hexagonal lanthanum(III) oxide (P3̄m1), Hf–H complex (Hf_La–Hᵢ); HSE06 (remark: a level of Hf_La–H_i(-2) may be missing); net spin moment (charge -2): 0 μB